HSE predicts that SnGeAs2 (I-42d) has a ΔE_f of 0.17 eV atom⁻¹. PET-OMAD-S+D3(BJ) (machine-learned potential) predicts that Na2YBiTe4 (P2/m) (+1% biaxial strain in the (100) plane) has a volume per atom of 29.7 Å^3/atom.